Calculated properties

According to LDA, a (0001)-oriented slab of Ir₃Rh (with a thickness of about 11 Å) has a workfunction of 5.86 eV.